amorphous InGaZnO4, Ga atom (with a share of the trapped electrons; neighbours O at 1.87, 1.89 and 1.96 Å; nearest metal In at 2.63 Å; 1.69 Å from the defect) at an O vacancy (charge 0; the missing O was bonded to 2 In and 1 Ga; nearest metals Ga at 1.7 Å, In at 1.9 Å, In at 2.7 Å, In at 3.5 Å and In at 3.6 Å) by r²SCAN (remark: a learned potential made the glass) → n_s(defect) − n_s(no defect) within the same atom's sphere 0.09